Y8CAs3S3 in R-3m
functional: DFT-r2SCAN
dip position in the reflection spectrum: 660 nm
reflectivity at the dip: 17 %

TiTa5C3 in C2/m
functional: DFT-r2SCAN
main component Vzz of the EFG tensor at Ti: 6.38 ×10²¹ V/m²
(Vxx − Vyy)/Vzz at the Ti site: 0.77
unsigned quadrupole coupling constant (QCC) of Ti: 38.1 MHz
highest pure quadrupole resonance frequency of titanium: 7.66 MHz